Relaxed structures from a DFT study of interstitial Ni in BiSbTe3 (P2/m)

They can include metastable forms and reference structures, such as a clean host or a free molecule. Learned potentials proposed many of the starting structures, and made any amorphous part.

A periodic cell (Bi10NiSb10Te30, charge +3, atomic moments summing to 0.9 μB), relaxed in r2SCAN+rVV10 with forces of up to 0.14 eV/Å left:
51
Lattice="-7.5259 8.6777 0.0044 5.0161 4.3389 10.3884 2.5098 8.6777 -10.3928" pbc="T T T"
Te 2.457 8.715 -10.363
Sb 1.229 10.917 -8.287
Bi -2.543 13.067 -8.327
Te 0.05 8.688 -6.669
Te 3.681 10.86 -6.586
Te 0.053 13.057 -6.628
Te -3.84 15.211 -6.602
Te -1.173 6.543 -3.864
Te -1.229 10.832 -3.813
Te -1.206 15.2 -3.765
Te 2.433 8.683 -3.687
Te 2.377 13.02 -3.688
Te -5.142 13.066 -3.66
Bi -2.545 8.648 -2.068
Bi -2.518 12.955 -2.116
Sb 1.226 10.809 -2.015
Bi 4.97 13.048 -2.032
Bi -2.484 17.373 -2.033
Sb 1.351 6.573 -1.888
Sb -6.384 11.023 -1.866
Sb 1.155 15.058 -1.917
Te 0.004 13.078 -0.06
Te -0.016 4.306 -0.032
Te -3.786 6.529 0.029
Te 3.737 6.487 -0.008
Te -0.03 8.67 0.005
Te -3.764 10.873 0.004
Te 3.733 10.858 0.001
Te 3.752 15.232 -0.003
Te -0.039 17.362 0.052
Bi 2.515 8.618 1.966
Bi -5.131 8.7 2.026
Sb 6.242 10.869 2.015
Bi 2.537 13.125 1.992
Bi 2.456 4.342 2.055
Sb -1.269 6.619 2.106
Sb -1.37 10.884 2.057
Sb -1.218 15.236 2.063
Te 1.215 10.864 3.648
Te -2.471 8.72 3.74
Te 5.083 8.658 3.695
Te -2.462 13.007 3.737
Te 1.2 6.522 3.795
Te 1.186 15.2 3.804
Ni 1.335 10.902 6.128
Te 3.797 6.544 6.646
Te -0.121 8.876 6.64
Te -3.742 10.883 6.669
Te -0.132 12.9 6.667
Bi 2.445 8.724 8.292
Sb -1.367 10.897 8.525

A periodic cell (Bi10NiSb10Te30, charge +2, atomic moments summing to 1.6 μB), relaxed in r2SCAN+rVV10 with forces of up to 0.18 eV/Å left:
51
Lattice="-7.5259 8.6777 0.0044 5.0161 4.3389 10.3884 2.5098 8.6777 -10.3928" pbc="T T T"
Te 2.457 8.722 -10.361
Sb 1.233 10.905 -8.307
Bi -2.54 13.074 -8.335
Te 0.059 8.693 -6.678
Te 3.687 10.865 -6.593
Te 0.057 13.058 -6.644
Te -3.838 15.218 -6.606
Te -1.163 6.52 -3.85
Te -1.234 10.823 -3.799
Te -1.214 15.192 -3.755
Te 2.423 8.685 -3.681
Te 2.374 13.028 -3.68
Te -5.141 13.063 -3.655
Bi -2.551 8.635 -2.075
Bi -2.522 12.956 -2.101
Sb 1.22 10.815 -2.005
Bi 4.966 13.046 -2.027
Bi -2.495 17.367 -2.026
Sb 1.344 6.573 -1.873
Sb -6.386 11.027 -1.859
Sb 1.146 15.064 -1.904
Te 0.004 13.063 -0.054
Te -0.012 4.321 -0.034
Te -3.787 6.533 0.03
Te 3.746 6.487 -0.001
Te -0.031 8.679 -0.001
Te -3.767 10.866 0.003
Te 3.734 10.864 0.002
Te 3.75 15.241 -0.006
Te -0.041 17.355 0.048
Bi 2.464 4.343 2.045
Bi 2.511 8.624 1.963
Bi -5.123 8.704 2.02
Sb -1.364 10.884 2.048
Sb 6.246 10.872 2.008
Bi 2.54 13.127 1.983
Sb -1.268 6.603 2.09
Sb -1.213 15.234 2.054
Te 1.22 10.879 3.642
Te -2.461 8.712 3.724
Te 5.088 8.659 3.684
Te -2.466 13.006 3.73
Te 1.202 6.525 3.788
Te 1.197 15.21 3.795
Ni 1.341 10.908 6.146
Te 3.793 6.54 6.653
Te -0.125 8.869 6.656
Te -3.75 10.875 6.677
Te -0.144 12.906 6.667
Bi 2.443 8.718 8.303
Sb -1.369 10.899 8.526

A periodic cell (Bi10NiSb10Te30, charge +1, atomic moments summing to 0.8 μB), relaxed in r2SCAN+rVV10 with forces of up to 0.15 eV/Å left:
51
Lattice="-7.5259 8.6777 0.0044 5.0161 4.3389 10.3884 2.5098 8.6777 -10.3928" pbc="T T T"
Te 2.471 8.716 -10.37
Sb 1.249 10.889 -8.353
Bi -2.536 13.076 -8.346
Te 0.077 8.695 -6.683
Te 0.071 13.046 -6.681
Te 3.687 10.869 -6.607
Te -3.834 15.212 -6.605
Te -1.189 6.465 -3.849
Te -1.242 10.837 -3.795
Te 2.41 8.685 -3.667
Te 2.378 13.036 -3.667
Te -1.22 15.192 -3.744
Te -5.144 13.069 -3.633
Bi -2.556 8.612 -2.14
Bi -2.526 12.969 -2.068
Sb 1.205 10.818 -1.988
Bi 4.977 13.026 -2.015
Bi -2.509 17.363 -2.022
Sb 1.297 6.555 -1.867
Sb -6.349 10.934 -1.887
Sb 1.172 15.098 -1.922
Te -0.025 4.351 0.004
Te -3.783 6.532 0.016
Te 3.742 6.511 0.004
Te -0.038 8.707 0.009
Te -3.766 10.863 0.02
Te 3.731 10.861 0.009
Te 0.002 13.053 -0.032
Te 3.744 15.213 0.002
Te -0.033 17.375 0.028
Bi 2.462 4.349 2.031
Sb -1.259 6.572 2.039
Bi -5.095 8.699 2.027
Bi 2.481 8.658 2.017
Sb -1.343 10.886 2.034
Sb 6.253 10.866 1.994
Bi 2.53 13.121 2.021
Sb -1.226 15.23 2.031
Te -2.465 8.712 3.701
Te 5.099 8.671 3.684
Te 1.207 10.895 3.73
Te -2.465 13.029 3.706
Te 1.197 6.528 3.791
Te 1.194 15.223 3.795
Ni 1.313 10.969 6.244
Te 3.806 6.517 6.66
Te -0.102 8.829 6.662
Te -3.762 10.864 6.654
Te -0.191 13.007 6.654
Bi 2.484 8.709 8.309
Sb -1.344 10.873 8.44

A periodic cell (Bi20NiSb20Te60, charge +1, atomic moments summing to 0.8 μB), relaxed in r2SCAN+rVV10:
101
Lattice="10.0357 4.3389 -10.3972 -2.5098 13.0166 10.3928 12.5419 4.3389 10.384" pbc="T T T"
Te 7.618 4.344 -6.71
Te 11.236 6.527 -6.636
Te 13.875 6.545 -3.767
Te 9.986 4.364 -3.691
Te 6.353 6.53 -3.75
Te 9.984 8.717 -3.687
Bi 5.048 4.359 -2.039
Sb 8.786 6.528 -2.002
Sb 16.321 6.566 -2.045
Bi 12.568 8.705 -2.04
Sb 8.781 10.876 -1.997
Te 0.016 0.024 0.002
Te 3.773 2.197 0.009
Te 7.549 4.35 -0.007
Te 3.765 6.528 -0.008
Te 11.314 6.517 -0.01
Te 7.541 8.693 -0.007
Te 15.067 8.693 0.002
Te 11.303 10.867 -0.003
Te 7.538 13.035 -0.005
Bi 2.502 4.364 2.046
Bi 10.023 4.351 2.004
Sb 6.298 6.523 1.979
Sb 13.848 6.58 1.975
Bi 2.535 8.68 2.015
Bi 10.036 8.692 2.015
Bi 17.581 8.719 2.017
Sb 6.306 10.86 1.97
Sb 13.829 10.885 1.969
Sb 21.346 10.871 1.995
Bi 10.028 13.033 2.02
Bi 17.584 13.079 2.044
Sb 6.31 15.211 1.984
Sb 13.805 15.203 1.994
Bi 10.034 17.383 2.032
Te 5.092 4.353 3.682
Te 8.725 6.509 3.732
Te 16.274 6.542 3.736
Te 5.104 8.682 3.671
Te 12.634 8.69 3.668
Te 8.726 10.85 3.737
Te 16.269 10.895 3.723
Te 5.112 13.025 3.676
Te 12.611 13.018 3.675
Te 20.141 12.988 3.713
Te 8.726 15.2 3.744
Te 12.618 17.376 3.683
Te 1.255 6.537 3.798
Te 16.198 15.175 3.791
Te 11.386 10.844 6.573
Te 3.828 15.21 6.635
Te 18.893 15.213 6.636
Te 11.39 15.254 6.566
Te 7.472 4.385 6.716
Te 3.849 6.547 6.653
Te 11.358 6.556 6.659
Te -0.054 8.709 6.716
Te 7.474 8.717 6.72
Te 15.014 8.685 6.681
Te 3.86 10.885 6.667
Te 7.456 13.047 6.659
Te 14.998 13.041 6.688
Te 15.02 17.415 6.676
Bi 10.093 13.06 8.215
Bi 10.058 17.372 8.349
Bi 10.071 4.38 8.379
Sb 13.799 6.539 8.42
Sb 6.269 6.566 8.411
Bi 2.532 8.703 8.38
Bi 10.068 8.74 8.375
Sb 13.804 10.828 8.353
Sb -1.253 10.879 8.401
Sb 6.277 10.906 8.403
Bi 2.517 13.043 8.382
Bi 17.582 13.038 8.354
Sb 6.254 15.186 8.373
Sb 13.808 15.221 8.35
Bi 17.592 17.38 8.353
Te 12.595 13.024 10.314
Te 8.797 6.559 10.395
Te 5.039 8.718 10.397
Te 12.562 8.691 10.372
Te 1.26 10.872 10.399
Te 8.871 11.009 10.436
Te 5.021 13.04 10.391
Te 8.801 15.166 10.369
Te 16.309 15.207 10.374
Te 12.563 17.36 10.4
Te 16.312 19.548 10.388
Ni 10.336 13.332 11.516
Sb 3.77 15.216 12.39
Bi 15.103 17.408 12.409
Sb 11.351 10.868 12.456
Bi 7.438 13.053 12.52
Sb 11.445 15.418 12.454
Te 10.057 12.984 14.101
Te 10.091 17.41 14.107
Te 13.803 15.203 14.163
Te 6.173 15.258 14.182
Te 8.853 15.225 17.041
Te 12.489 17.381 17.098

A periodic cell (Bi20NiSb20Te60, charge +3, atomic moments summing to 0.9 μB), relaxed in r2SCAN+rVV10:
101
Lattice="10.0357 4.3389 -10.3972 -2.5098 13.0166 10.3928 12.5419 4.3389 10.384" pbc="T T T"
Te 10.02 4.365 -10.363
Te 7.589 4.354 -6.68
Te 11.226 6.517 -6.614
Te 6.33 6.496 -3.768
Te 13.865 6.524 -3.759
Te 9.971 4.325 -3.706
Te 9.949 8.671 -3.678
Bi 5.033 4.322 -2.058
Sb 8.77 6.459 -2.024
Sb 16.294 6.525 -2.011
Bi 12.545 8.676 -2.035
Sb 8.696 10.705 -1.897
Te 3.774 2.176 0.018
Te 7.521 4.348 -0.001
Te 3.776 6.489 -0.001
Te 11.285 6.514 -0.01
Te 7.536 8.697 -0.043
Te 15.052 8.686 -0.005
Te 11.301 10.855 0.004
Te 7.506 13.026 0.023
Te 15.051 13.029 0.01
Te 11.28 15.2 0.021
Bi 10.019 4.367 2.018
Sb 13.821 6.522 1.98
Bi 2.571 8.625 1.967
Bi 10.054 8.691 2.044
Bi 17.547 8.709 2.024
Sb 6.284 10.87 2.022
Sb 13.818 10.854 2.009
Sb 21.315 10.856 2.04
Bi 10.024 13.022 2.04
Bi 17.542 13.028 2.04
Sb 6.297 15.207 2.026
Sb 13.8 15.187 2.015
Bi 10.015 17.36 2.044
Bi 2.501 4.322 2.059
Sb 6.288 6.461 2.058
Te 5.088 4.343 3.716
Te 16.243 6.518 3.738
Te 5.101 8.675 3.699
Te 12.623 8.676 3.69
Te 5.095 13.019 3.701
Te 12.607 13.013 3.697
Te 20.131 13.035 3.706
Te 12.612 17.364 3.7
Te 1.202 6.525 3.767
Te 8.735 6.521 3.768
Te 8.725 10.849 3.759
Te 16.245 10.857 3.761
Te 8.72 15.186 3.77
Te 16.237 15.194 3.762
Ni 1.35 10.903 6.074
Te 3.842 10.836 6.585
Te 11.354 10.87 6.63
Te 3.823 15.166 6.638
Te 11.369 15.215 6.627
Te 7.455 4.369 6.705
Te 3.823 6.526 6.657
Te 11.367 6.547 6.655
Te 7.447 8.715 6.727
Te 14.976 8.704 6.714
Te -0.048 8.832 6.683
Te 7.466 13.019 6.727
Te 14.972 13.043 6.675
Te 18.874 15.168 6.659
Te 14.981 17.374 6.694
Bi 10.037 4.382 8.347
Bi 10.021 8.695 8.332
Bi 10.081 13.048 8.341
Bi 17.533 12.991 8.33
Sb 6.253 6.521 8.409
Bi 2.498 8.663 8.393
Sb 13.783 10.905 8.369
Bi 2.483 12.999 8.374
Sb 6.241 15.172 8.371
Sb 13.791 15.214 8.391
Bi 10.05 17.366 8.353
Bi 17.558 17.352 8.356
Sb 13.724 6.663 8.519
Sb -1.336 10.858 8.503
Sb 6.38 10.857 8.532
Te 8.786 6.534 10.399
Te 12.557 8.674 10.362
Te 8.769 10.871 10.376
Te 5 13.033 10.41
Te 12.545 13.015 10.387
Te 8.776 15.192 10.395
Te 16.312 15.183 10.383
Te 12.545 17.366 10.379
Te 16.318 19.556 10.377
Sb 11.198 15.228 12.319
Bi 7.471 13.04 12.445
Sb 3.781 15.182 12.412
Bi 15.094 17.442 12.367
Sb 11.317 10.927 12.501
Te 13.744 15.193 13.974
Te 10.09 13.036 14.099
Te 10.1 17.351 14.075
Te 6.213 15.205 14.159
Te 8.832 15.199 17.06
Te 12.445 17.263 17.061

A periodic cell (Bi20NiSb20Te60, charge +2, atomic moments summing to 1.7 μB), relaxed in r2SCAN+rVV10:
101
Lattice="10.0357 4.3389 -10.3972 -2.5098 13.0166 10.3928 12.5419 4.3389 10.384" pbc="T T T"
Te 7.574 4.331 -6.704
Te 11.218 6.485 -6.627
Te 6.358 6.504 -3.758
Te 13.868 6.494 -3.795
Te 9.963 4.331 -3.697
Te 9.958 8.665 -3.718
Sb 16.297 6.507 -2.059
Bi 12.556 8.678 -2.082
Bi 5.05 4.366 -2.03
Sb 8.784 6.514 -1.99
Sb 8.76 10.847 -2.05
Te 15.069 8.658 -0.057
Te 11.277 10.847 -0.05
Te 3.76 2.184 0.008
Te 7.513 4.337 -0.016
Te 3.775 6.511 0.044
Te 11.297 6.525 -0.012
Te 7.526 8.68 -0.003
Te 7.541 13.022 0.012
Te 11.293 15.174 -0.013
Sb 13.812 10.864 1.76
Bi 10.032 4.357 2.029
Sb 6.293 6.511 2.044
Sb 13.857 6.513 1.975
Bi 17.532 8.627 2.01
Bi 10.01 8.725 2.016
Sb 6.268 10.846 1.985
Sb 21.314 10.83 2.026
Bi 10.004 12.992 2.025
Bi 17.541 13.07 1.991
Sb 6.285 15.16 2.006
Sb 13.864 15.223 1.954
Bi 10.044 17.347 2.011
Bi 2.495 4.323 2.079
Bi 2.497 8.68 2.076
Te 5.089 4.34 3.713
Te 5.095 8.693 3.712
Te 12.656 8.784 3.667
Te 16.129 10.855 3.721
Te 12.676 12.89 3.671
Te 5.088 13.029 3.692
Te 20.109 13.015 3.692
Te 8.728 15.178 3.745
Te 16.246 15.207 3.745
Te 12.624 17.347 3.672
Te 1.186 6.51 3.795
Te 8.735 6.53 3.751
Te 16.247 6.502 3.75
Te 8.696 10.855 3.752
Ni 13.807 10.853 5.196
Te 3.83 6.509 6.597
Te 11.35 6.491 6.634
Te 3.836 10.874 6.622
Te 3.815 15.196 6.642
Te 11.349 15.196 6.628
Te 18.859 15.167 6.628
Te 7.467 4.332 6.667
Te -0.072 8.679 6.677
Te 7.487 8.682 6.687
Te 14.922 8.806 6.71
Te 11.467 10.843 6.656
Te 14.938 12.911 6.712
Te 7.48 13.027 6.698
Te 14.979 17.32 6.697
Bi 10.039 4.326 8.348
Sb 6.268 6.512 8.344
Bi 2.522 8.697 8.312
Bi 17.563 17.34 8.349
Sb 13.731 6.472 8.426
Bi 10.055 8.628 8.387
Sb -1.262 10.842 8.392
Sb 6.282 10.867 8.352
Bi 2.499 13.028 8.376
Bi 17.586 12.971 8.362
Bi 10.065 13.069 8.366
Sb 6.257 15.214 8.382
Sb 13.734 15.19 8.41
Bi 10.034 17.383 8.36
Sb 13.783 10.833 8.62
Te 5.027 8.691 10.348
Te 12.553 4.36 10.354
Te 8.778 6.517 10.368
Te 12.532 8.668 10.428
Te 8.783 10.842 10.407
Te 5.007 12.997 10.42
Te 12.525 13.04 10.436
Te 8.784 15.185 10.368
Te 16.297 15.172 10.39
Te 12.543 17.357 10.384
Te 16.302 19.53 10.404
Sb 11.29 10.848 12.433
Bi 7.52 13.033 12.427
Sb 3.771 15.193 12.391
Sb 11.296 15.191 12.436
Bi 15.05 17.33 12.411
Te 10.09 13.029 14.109
Te 6.209 15.205 14.142
Te 10.105 17.394 14.075
Te 13.726 15.203 14.172
Te 8.842 15.169 17.027
Te 12.462 17.365 17.099

A periodic cell (Bi20NiSb20Te60), relaxed in r2SCAN+rVV10:
101
Lattice="10.0357 4.3389 -10.3972 -2.5098 13.0166 10.3928 12.5419 4.3389 10.384" pbc="T T T"
Te 7.601 4.324 -6.711
Te 11.226 6.5 -6.636
Te 6.348 6.482 -3.763
Te 13.871 6.478 -3.757
Te 9.979 4.313 -3.7
Te 9.978 8.662 -3.706
Bi 5.046 4.328 -2.024
Sb 8.78 6.486 -2.008
Sb 16.294 6.488 -1.985
Bi 12.563 8.661 -2.043
Sb 8.78 10.837 -2.013
Te 3.763 2.158 -0.003
Te 7.548 4.319 -0.017
Te 3.759 6.491 -0.017
Te 11.303 6.476 -0.016
Te 7.535 8.659 -0.014
Te 15.062 8.666 -0.016
Te 11.298 10.835 -0.019
Te 7.531 13.003 -0.014
Te 11.289 15.171 -0.012
Bi 2.504 4.332 2.047
Bi 10.046 4.308 2.036
Sb 6.297 6.491 1.969
Sb 13.812 6.487 1.997
Bi 10.035 8.654 2.005
Bi 17.555 8.664 2.009
Sb 6.296 10.833 1.965
Sb 13.821 10.839 1.966
Sb 21.331 10.838 1.999
Bi 10.023 12.998 2.016
Bi 17.561 13.02 2.036
Sb 6.293 15.175 1.979
Sb 13.806 15.165 1.98
Bi 10.025 17.347 2.017
Bi 2.526 8.66 2.054
Te 5.09 4.333 3.682
Te 8.727 6.488 3.726
Te 16.251 6.494 3.742
Te 5.114 8.663 3.677
Te 12.626 8.672 3.665
Te 8.718 10.824 3.734
Te 16.248 10.846 3.73
Te 5.096 13.007 3.669
Te 12.607 13.002 3.67
Te 20.107 12.967 3.729
Te 8.717 15.174 3.743
Te 12.614 17.355 3.676
Te 1.258 6.516 3.814
Te 16.201 15.14 3.788
Te 3.845 6.487 6.631
Te 11.355 6.516 6.635
Te 3.853 10.832 6.633
Te 11.376 10.8 6.567
Te 3.847 15.164 6.639
Te 11.379 15.196 6.56
Te 18.888 15.166 6.621
Te 7.465 4.354 6.697
Te 15.009 8.642 6.676
Te -0.058 8.66 6.695
Te 7.471 8.671 6.696
Te 7.451 13.002 6.652
Te 14.994 12.989 6.674
Te 14.998 17.359 6.675
Bi 10.079 13.002 8.239
Sb 13.796 10.804 8.344
Bi 17.573 12.996 8.345
Sb 13.796 15.205 8.341
Bi 10.062 17.326 8.349
Bi 17.582 17.346 8.349
Bi 10.039 4.343 8.357
Sb 6.272 6.497 8.388
Sb 13.787 6.501 8.392
Bi 2.538 8.664 8.359
Bi 10.057 8.681 8.356
Sb -1.259 10.849 8.381
Sb 6.264 10.854 8.376
Bi 2.52 13.004 8.368
Sb 6.263 15.156 8.382
Te 12.579 13.006 10.33
Te 12.568 17.354 10.347
Te 8.789 6.517 10.388
Te 12.568 8.643 10.354
Te 5.028 8.685 10.387
Te 8.824 10.909 10.402
Te -2.503 13.01 10.386
Te 5.012 13.006 10.381
Te 8.834 15.09 10.405
Te 16.302 15.168 10.366
Te 16.311 19.512 10.378
Ni 10.286 12.93 11.544
Sb 11.367 10.773 12.407
Sb 3.771 15.179 12.387
Sb 11.345 15.178 12.424
Bi 15.051 17.327 12.418
Bi 7.462 13.002 12.499
Te 10.068 13.017 14.133
Te 10.081 17.397 14.119
Te 6.168 15.221 14.184
Te 13.805 15.157 14.192
Te 8.842 15.184 17.022
Te 12.487 17.321 17.069

A periodic cell (Bi20NiSb20Te60, charge +2, atomic moments summing to 1.6 μB), relaxed in r2SCAN+rVV10:
101
Lattice="10.0357 4.3389 -10.3972 -2.5098 13.0166 10.3928 12.5419 4.3389 10.384" pbc="T T T"
Te 7.584 4.35 -6.68
Te 11.216 6.513 -6.614
Te 6.328 6.507 -3.753
Te 13.864 6.53 -3.753
Te 9.969 4.334 -3.691
Te 9.949 8.679 -3.661
Bi 5.031 4.329 -2.047
Sb 8.767 6.466 -2.009
Sb 16.292 6.534 -1.998
Bi 12.545 8.682 -2.027
Sb 8.693 10.712 -1.878
Te 3.77 2.178 0.023
Te 7.517 4.347 0.005
Te 3.775 6.489 0.005
Te 11.281 6.516 -0.001
Te 7.53 8.693 -0.032
Te 15.049 8.689 0.002
Te 22.557 8.709 0.028
Te 11.296 10.855 0.012
Te 7.507 13.025 0.029
Te 15.05 13.031 0.019
Te 11.279 15.203 0.027
Bi 10.013 4.362 2.024
Sb 13.815 6.52 1.982
Bi 2.563 8.626 1.974
Bi 10.045 8.685 2.049
Bi 17.543 8.704 2.027
Sb 13.811 10.85 2.011
Sb 6.28 10.867 2.02
Sb 21.309 10.853 2.034
Bi 10.019 13.018 2.045
Bi 17.537 13.025 2.046
Sb 6.289 15.204 2.026
Sb 13.794 15.185 2.016
Bi 10.01 17.355 2.05
Bi 2.496 4.318 2.062
Sb 6.28 6.456 2.055
Te 5.08 4.337 3.72
Te 16.24 6.514 3.74
Te 5.097 8.669 3.697
Te 12.616 8.671 3.694
Te 5.091 13.016 3.703
Te 12.602 13.009 3.698
Te 20.125 13.032 3.705
Te 12.604 17.36 3.703
Te 1.196 6.521 3.768
Te 8.726 6.518 3.772
Te 8.716 10.845 3.764
Te 16.237 10.853 3.763
Te 8.713 15.182 3.773
Te 16.231 15.19 3.768
Ni 1.347 10.909 6.09
Te 3.842 10.841 6.595
Te 11.353 10.881 6.64
Te 3.827 15.176 6.648
Te 11.367 15.224 6.636
Te 7.457 4.38 6.716
Te 3.822 6.536 6.665
Te 11.366 6.556 6.665
Te 7.446 8.725 6.739
Te 14.973 8.707 6.727
Te -0.053 8.834 6.702
Te 7.469 13.029 6.742
Te 14.975 13.049 6.691
Te 18.874 15.176 6.668
Te 14.981 17.381 6.71
Bi 10.021 8.704 8.342
Bi 17.533 13.001 8.342
Bi 10.037 4.388 8.355
Sb 6.253 6.528 8.421
Bi 2.495 8.67 8.404
Sb 13.782 10.911 8.381
Bi 2.483 13.007 8.377
Bi 10.079 13.057 8.351
Sb 6.241 15.179 8.386
Sb 13.79 15.22 8.406
Bi 10.048 17.375 8.362
Bi 17.559 17.361 8.364
Sb 13.722 6.665 8.533
Sb -1.336 10.866 8.513
Sb 6.374 10.866 8.547
Te 8.781 6.536 10.404
Te 12.549 8.683 10.37
Te 8.77 10.871 10.386
Te 4.997 13.034 10.417
Te 12.544 13.02 10.395
Te 8.771 15.195 10.403
Te 16.309 15.187 10.387
Te 12.541 17.369 10.384
Te 16.316 19.558 10.383
Sb 11.196 15.225 12.322
Sb 3.774 15.177 12.414
Bi 15.089 17.436 12.372
Sb 11.31 10.923 12.497
Bi 7.465 13.036 12.451
Te 13.737 15.189 13.981
Te 10.084 13.032 14.099
Te 10.093 17.349 14.079
Te 6.203 15.202 14.165
Te 8.834 15.209 17.066
Te 12.448 17.278 17.072

A periodic cell (Bi10NiSb10Te30, charge +2, atomic moments summing to 1.5 μB), relaxed in r2SCAN+rVV10 with forces of up to 0.11 eV/Å left:
51
Lattice="-7.5259 8.6777 0.0044 5.0161 4.3389 10.3884 2.5098 8.6777 -10.3928" pbc="T T T"
Te 2.493 8.691 -10.345
Sb 1.298 10.85 -8.397
Bi -2.526 13.001 -8.168
Te 0.085 8.678 -6.662
Te 3.735 10.806 -6.626
Te 0.124 13.003 -6.63
Te -3.816 15.207 -6.532
Te -1.147 6.508 -3.803
Te -1.254 15.167 -3.781
Te 2.434 8.666 -3.666
Te -1.197 10.785 -3.722
Te -5.101 12.997 -3.68
Te 2.436 12.976 -3.697
Sb 1.126 14.975 -2.05
Sb 1.26 6.459 -1.993
Bi -2.492 8.596 -2.043
Sb -6.262 10.773 -2
Sb 1.243 10.751 -1.951
Bi -2.531 12.948 -2.013
Bi 5.042 12.969 -2.039
Bi -2.492 17.34 -2.005
Ni 2.37 17.05 -1.117
Te 0.016 4.309 0.032
Te -3.852 6.33 -0.039
Te 0.002 8.659 0.014
Te -3.755 10.79 0.003
Te 3.796 10.834 0.036
Te 0.02 13.036 -0.003
Te -3.737 15.157 0.023
Te 0.031 17.368 0.043
Te 3.785 15.191 0.055
Bi 2.515 4.319 2.023
Sb -1.227 6.443 2.018
Bi 2.496 8.669 2.037
Sb -1.237 10.821 2.043
Bi -5.055 8.642 2.054
Sb 6.265 10.878 2.07
Bi 2.482 13.014 2.075
Sb -1.244 15.172 2.058
Te 5.101 8.649 3.726
Te -2.403 8.666 3.687
Te -2.419 12.979 3.724
Te 1.198 6.474 3.757
Te 1.215 10.81 3.79
Te 1.194 15.131 3.849
Te 3.843 6.426 6.578
Te -3.792 10.818 6.58
Te -0.075 8.715 6.669
Te -0.053 13.041 6.677
Bi 2.617 8.615 8.266
Sb -1.309 10.819 8.314

A periodic cell (Bi20NiSb20Te60), relaxed in r2SCAN+rVV10 with forces of up to 0.14 eV/Å left:
101
Lattice="10.0357 4.3389 -10.3972 -2.5098 13.0166 10.3928 12.5419 4.3389 10.384" pbc="T T T"
Te 7.626 4.339 -6.709
Te 11.225 6.5 -6.648
Te 6.316 6.526 -3.768
Te 13.873 6.51 -3.821
Te 9.959 4.347 -3.713
Te 9.972 8.688 -3.703
Sb 8.749 6.514 -2.06
Bi 5.028 4.341 -2.016
Sb 16.27 6.508 -2.019
Bi 12.596 8.625 -2.008
Sb 8.783 10.833 -2
Te 3.762 2.173 0
Te 7.532 4.344 0.013
Te 3.762 6.51 0.007
Te 11.229 6.498 0.016
Ni 13.735 6.586 -0.04
Te 7.537 8.675 0.003
Te 15.093 8.71 -0.005
Te 11.303 10.829 -0.003
Te 18.811 10.833 -0.005
Te 7.526 13.014 0
Te 15.049 12.998 -0.006
Te 11.289 15.182 -0.006
Bi 2.499 4.335 2.037
Bi 10.011 4.319 2.05
Sb 6.282 6.508 1.994
Bi 2.496 8.68 2.036
Bi 10.017 8.691 2.039
Bi 17.579 8.673 2.044
Sb 6.278 10.844 1.986
Sb 21.338 10.846 1.973
Sb 13.802 10.857 1.987
Bi 10.028 13.011 2.021
Bi 17.554 13.013 2.017
Sb 6.29 15.181 1.98
Sb 13.811 15.18 1.982
Bi 10.026 17.346 2.024
Sb 13.802 6.519 2.384
Te 5.083 4.326 3.689
Te 5.084 8.672 3.688
Te 16.239 10.845 3.741
Te 5.091 13.006 3.674
Te 12.611 13.024 3.682
Te 20.141 13.006 3.666
Te 8.72 15.174 3.741
Te 16.24 15.172 3.738
Te 12.609 17.338 3.676
Te 1.183 6.497 3.753
Te 8.706 6.505 3.752
Te 12.546 8.781 3.789
Te 8.694 10.86 3.75
Te 16.368 6.504 3.861
Te 3.832 6.518 6.615
Te 11.356 6.516 6.647
Te 3.828 10.856 6.647
Te 11.355 15.192 6.612
Te 18.886 15.192 6.643
Te 7.476 4.35 6.668
Te -0.063 8.683 6.71
Te 7.469 8.713 6.69
Te 14.985 8.701 6.71
Te 11.349 10.866 6.658
Te 7.456 13.036 6.718
Te 14.983 13.033 6.697
Te 3.843 15.197 6.657
Te 14.997 17.362 6.674
Sb 6.269 6.523 8.322
Sb 13.787 15.201 8.346
Bi 10.058 17.379 8.346
Bi 10.038 4.338 8.359
Sb 13.787 6.506 8.402
Bi 2.527 8.661 8.358
Bi 10.047 8.682 8.375
Sb -1.265 10.835 8.414
Sb 6.255 10.857 8.405
Sb 13.785 10.854 8.407
Bi 2.518 13.016 8.37
Bi 10.045 13.038 8.37
Bi 17.566 13.024 8.368
Sb 6.265 15.201 8.412
Bi 17.565 17.353 8.363
Te 12.551 8.681 10.381
Te 8.78 10.852 10.389
Te -2.506 13.017 10.389
Te 5.018 13.021 10.391
Te 12.542 13.039 10.394
Te 8.785 15.203 10.397
Te 16.29 15.195 10.395
Te 12.531 17.377 10.382
Te 16.295 19.526 10.39
Sb 11.305 10.845 12.37
Bi 7.51 13.014 12.417
Sb 3.768 15.183 12.383
Sb 11.29 15.177 12.388
Bi 15.042 17.364 12.418
Te 10.099 12.988 14.068
Te 13.727 15.18 14.137
Te 6.177 15.153 14.151
Te 10.037 17.244 14.179
Te 8.842 15.18 17.04
Te 12.474 17.363 17.101
